crystal, symmetry, method, remark, formation energy from the elements [eV per atom]
BaPtGa, P-6m2, BLYP, -, -0.96
Sc6HfZrCu4, I4/mmm, LDA, doubtful: it includes the strain energy of another functional's geometry, -0.11
HgZnSeTe, Cc, PBEsol, -, -0.34
SnSi4C5, R3m, PBEsol, -, 0.04